Mg2Si2PSb3 in C2 by DFT-r2SCAN → volume 27.5 Å³/atom
Cd2B in P-3m1 by DFT-r2SCAN → volume 16.2 Å³/atom